The complex formed by magnesium at the silicon position and interstitial lithium (Mg(Si)–Liᵢ) in alpha-quartz silica (charge 0, spin 1/2, about C1 symmetry, nucleus: Mg with 4 O at 1.83 to 1.99 Å and 1 Li at 2.60 Å, part of the defect, 1.99 Å from the atom with the most spin) was studied in r2SCAN on HSE06 geometries (remark: the isotropic part lacks core polarization), where its A_iso(²⁵Mg) equals 2.88 MHz and its anisotropic ²⁵Mg hyperfine coupling constant b (A∥ = a + 2b) equals -0.21 MHz.

The complex formed by hafnium at the indium position and magnesium at the indium position (HfIn–MgIn) in cubic indium oxide (charge +1, spin 1/2, on the In site with 6 O at a mean 2.18 Å and the In site with 6 O at a mean 2.19 Å, about C1 symmetry, nucleus: Mg with 6 O at 2.12 to 2.20 Å, part of the defect, 2.18 Å from the atom with the most spin) was studied in DD-PBE0 on HSE06 geometries (remark: the isotropic part lacks core polarization), where its A_iso(²⁵Mg) equals 1.99 MHz and its anisotropic ²⁵Mg hyperfine coupling constant b (A∥ = a + 2b) equals -0.23 MHz.

Within HSE06, the complex formed by magnesium at the gallium position and magnesium at the gallium position (MgGa–MgGa) in gallium nitride (charge -1, spin 1/2, about Cs symmetry, nucleus: Mg with 4 N at 2.01 to 2.10 Å, part of the defect, 2.1 Å from the atom with the most spin) (remark: the isotropic part lacks core polarization) is found to have an A_iso(²⁵Mg) of 4.47 MHz and an anisotropic ²⁵Mg hyperfine coupling constant b (A∥ = a + 2b) of -1.46 MHz.

Zirconium at the magnesium position (ZrMg) in magnesium oxide (charge +1, spin 1/2, about D4h symmetry, nucleus: Mg with 6 O at 2.07 to 2.14 Å, 3.02 Å from the atom with the most spin, mean of 4 alike) was studied in PBEsol on HSE06 geometries (remark: the isotropic part lacks core polarization), where its A_iso(²⁵Mg) equals -0.04 MHz and its anisotropic ²⁵Mg hyperfine coupling constant b (A∥ = a + 2b) equals -0.20 MHz.

Within PBEsol on HSE06 geometries, the complex formed by carbon at the nitrogen position and magnesium at the boron position (CN–MgB) in h-boron nitride (space group No. 194) (at the measured lattice, charge +1, spin 1/2, about Cs symmetry, nucleus: Mg with 3 N at 2.01 to 2.10 Å and 1 C at 2.10 Å, part of the defect, 2.01 Å from the atom with the most spin) (remark: the isotropic part lacks core polarization) is found to have an A_iso(²⁵Mg) of 4.29 MHz and an anisotropic ²⁵Mg hyperfine coupling constant b (A∥ = a + 2b) of -0.10 MHz.

The complex formed by magnesium at the aluminum position and magnesium at the aluminum position (MgAl–MgAl) in aluminum nitride (charge +1, spin 3/2, about C1 symmetry, nucleus: Mg with 4 N at 1.97 to 2.13 Å, part of the defect, 2.05 Å from the atom with the most spin) was studied in DD-PBE0 on HSE06 geometries (remark: the isotropic part lacks core polarization), where its A_iso(²⁵Mg) equals 5.04 MHz and its anisotropic ²⁵Mg hyperfine coupling constant b (A∥ = a + 2b) equals -0.72 MHz.

Within DD-PBE0 on HSE06 geometries, Mg on Hf's site in HfO2 (space group Pca21) (charge -1, spin 1/2, about C1 symmetry, nucleus: Mg with 6 O at 2.10 to 2.22 Å, part of the defect, 2.11 Å from the atom with the most spin) (remark: this charge is never the stable one; the electron may be partly the host's own; the isotropic part lacks core polarization) is found to have an A_iso(²⁵Mg) of 2.60 MHz and an anisotropic ²⁵Mg hyperfine coupling constant b (A∥ = a + 2b) of -0.25 MHz.

Within DD-PBE0 on HSE06 geometries, the complex formed by magnesium at the gallium position and the phosphorus vacancy (MgGa–VP) in gallium phosphide (charge -3, spin 1/2, about Cs symmetry, nucleus: Mg with 3 P at 2.59 to 2.64 Å and 3 Ga at 2.80 to 2.95 Å, part of the defect, 2.94 Å from the atom with the most spin) (remark: the isotropic part lacks core polarization) is found to have an A_iso(²⁵Mg) of 0.98 MHz and an anisotropic ²⁵Mg hyperfine coupling constant b (A∥ = a + 2b) of -0.66 MHz.

C on Al's site next to Mg on Al's site in alpha-Al2O3 (space group R-3c) (charge +2, spin 1, about C1 symmetry, nucleus: Mg with 6 O at 1.94 to 2.25 Å, part of the defect, 1.97 Å from the atom with the most spin) was studied in PBEsol on HSE06 geometries (remark: the isotropic part lacks core polarization), where its A_iso(²⁵Mg) equals 1.13 MHz and its anisotropic ²⁵Mg hyperfine coupling constant b (A∥ = a + 2b) equals -0.14 MHz.